Calculations on gaseous BCl(PH3) (name: chloro(phosphine)boron) with ωB97M-V//ωB97X-D3(BJ) yield a B 2p contribution to the orbital occupied by the extra electron in the rearranged anion of 61 %, a Cl 3p contribution to the orbital occupied by the extra electron in the rearranged anion of 8 %, a P 3p contribution to the orbital occupied by the extra electron in the rearranged anion of 8 %, a B 2s contribution to the orbital occupied by the extra electron in the rearranged anion of 7 %, a proportion of the rearranged anion's extra-electron orbital not accounted for by shells occupied in the isolated atoms of 12 % and a root-mean-square (RMS) radius of the attached electron's orbital in the structurally rearranged anion of 2.0 Å.